Computed values

crystal	symmetry	system	method	result	experiment
orthorhombic TiNbW2N4 (titanium niobium tungsten nitride)	Pmm2	-	MACE-MPA-0 (machine-learned potential)	ΔH_f -0.77 eV per atom	-
cubic SrLu2Se4 (strontium lutetium selenide)	Fd-3m	-	r2SCAN	density ρ 5.772 g cm⁻³; average nearest-neighbour interatomic distance 2.845 Å; cell length a 12.01 Å; mean Se-site bond distance (CN = 4) 2.854 Å	SrLu2Se4 (CaFe2O4 type, Pnma): density 6.74 g/cm³ (X-ray density)
Mg2Sc2Cu	I4/mmm	-1.5% uniaxial strain along [100], other dimensions held	HSE03	density of states within about 0.2 eV of the Fermi energy 0.478 states/eV per atom	-
monoclinic Ir-Co-Ni compound Ir2CoNi	C2/m	+1.5% strain along [100], no Poisson relaxation	r2SCAN	density of states within about 0.2 eV of the Fermi energy 0.980 states/eV per atom; average v_F 3.929 10⁵ m/s; DOS spin polarization near E_F -23.50 %; maximum spin magnetic moment on a single atom 2.125 Bohr magnetons; energy difference ΔE with respect to the unstrained lattice 4.112 meV atom⁻¹; axial stress under uniaxial loading (tensile positive) 6.758 GPa	-